{"formula": "VMo3S7Te", "sg": "No. 6", "xc": "r2SCAN+D3(BJ)", "density of states within about 0.4 eV of the Fermi level [states/eV per atom]": 0.352}